Calculations on C5H9BrI5N5O in P-1 with r²SCAN+rVV10 yield a size of the Br NMR quadrupolar coupling CQ of 37.8 MHz and a highest Br NQR frequency of 19.4 MHz.
With r²SCAN+rVV10, we obtain for C12H8ClNO5S in P-1 a size of the S NMR quadrupolar coupling CQ of 12.7 MHz, a highest S NQR frequency of 6.36 MHz, a principal EFG component Vzz at the Cl site of 34.7 ×10²¹ V/m², a Cl-site field-gradient asymmetry parameter of 0.13, a size of the Cl NMR quadrupolar coupling CQ of 68.5 MHz and a highest Cl NQR frequency of 34.3 MHz.
With r²SCAN, we obtain for CdIO6Y in P-31c a size of the I NMR quadrupolar coupling CQ of 24.7 MHz, a highest I NQR frequency of 7.40 MHz, a principal EFG component Vzz at the O site of 14.5 ×10²¹ V/m², an O-site field-gradient asymmetry parameter of 0.29, a size of the O NMR quadrupolar coupling CQ of 8.99 MHz and a highest O NQR frequency of 2.66 MHz.
Calculations on CrMn3N in Pmn21 with r²SCAN yield a size of the N NMR quadrupolar coupling CQ of 0.821 MHz and a highest N NQR frequency of 0.619 MHz.
With r²SCAN, we obtain for LaPdSc2 in P4/mmm a size of the Sc NMR quadrupolar coupling CQ of 7.82 MHz, a highest Sc NQR frequency of 1.67 MHz, a principal EFG component Vzz at the Pd site of -1.03 ×10²¹ V/m², a Pd-site field-gradient asymmetry parameter of 0.00, a size of the Pd NMR quadrupolar coupling CQ of 16.4 MHz and a highest Pd NQR frequency of 4.91 MHz.
With r²SCAN, we obtain for Ba3O26Si4Ta6 in P-62m a size of the Ta NMR quadrupolar coupling CQ of 1277 MHz, a highest Ta NQR frequency of 274 MHz, a principal EFG component Vzz at the Si site of 0.24 ×10²¹ V/m² and a Si-site field-gradient asymmetry parameter of 0.00.
With r²SCAN, we obtain for ZnIn9Bi2 in P4/mmm a size of the Bi NMR quadrupolar coupling CQ of 110 MHz and a highest Bi NQR frequency of 18.3 MHz.
Calculations on BaLaMg2Rh in P4/mmm with r²SCAN yield a size of the La NMR quadrupolar coupling CQ of 29.7 MHz, a highest La NQR frequency of 6.36 MHz, a principal EFG component Vzz at the Mg site of -3.33 ×10²¹ V/m², a Mg-site field-gradient asymmetry parameter of 0.26, a size of the Mg NMR quadrupolar coupling CQ of 16.0 MHz and a highest Mg NQR frequency of 4.75 MHz.
Calculations on CuGeIn2O6 in P1 with r²SCAN+U yield a size of the Ge NMR quadrupolar coupling CQ of 25.5 MHz and a highest Ge NQR frequency of 4.23 MHz.
Calculations on LiMg2N4Tc in Pmn21 with r²SCAN yield a size of the Mg NMR quadrupolar coupling CQ of 2.81 MHz, a highest Mg NQR frequency of 0.829 MHz, a principal EFG component Vzz at the Tc site of 2.91 ×10²¹ V/m², a Tc-site field-gradient asymmetry parameter of 0.91, a size of the Tc NMR quadrupolar coupling CQ of 9.07 MHz and a highest Tc NQR frequency of 1.41 MHz.
With r²SCAN+rVV10, we obtain for CsCu2I2Br in P21/m a size of the Cu NMR quadrupolar coupling CQ of 11.8 MHz, a highest Cu NQR frequency of 6.73 MHz, a principal EFG component Vzz at the Br site of -14.0 ×10²¹ V/m², a Br-site field-gradient asymmetry parameter of 0.43, a size of the Br NMR quadrupolar coupling CQ of 104 MHz and a highest Br NQR frequency of 53.7 MHz.
Calculations on C13H15ClN2O in P21 with r²SCAN+rVV10 yield a size of the Cl NMR quadrupolar coupling CQ of 68.7 MHz and a highest Cl NQR frequency of 34.4 MHz.